Simulation summary

| formula | symmetry | case | functional | isotropic ¹³C hyperfine coupling constant [MHz] | ¹³C anisotropic hyperfine parameter b (A∥ = a + 2b) [MHz] | atomic spin population (Voronoi partitioning) [electrons] | site-projected net spin of s character (PAW sphere) [electrons] | p-orbital spin population in the atom's PAW sphere [electrons] |
|---|---|---|---|---|---|---|---|---|
| 4H-SiC | P63mc | Mg on Si's site next to Ti on Si's site, 4H polytype, charge -1, spin 1/2, on the quasi-cubic site of Si and the quasi-cubic site of Si, about C1 symmetry, nucleus: C with 3 Si at 1.81 to 1.82 Å and 1 Mg at 2.07 Å, 3.47 Å from the atom with the most spin | HSE06 | 3.65 | 3.60 | 0.032 | 0.001 | 0.018 |